Simulation summary

With DFT (r2SCAN), we obtain for Ru4Si3 [Pnma] a D(EF) of 0.39 per eV per atom.

Calculations on Ni2In-type EuH2 with DFT (r2SCAN) yield a D(EF) of 0.065 per eV per atom.

Calculations on CaMg2Ag [P4/nmm] with DFT (r2SCAN) yield a D(EF) of 0.52 per eV per atom.

Calculations on Sr8Rh3NbO16 [I-42m] with DFT (r2SCAN) yield a D(EF) of 0.23 per eV per atom.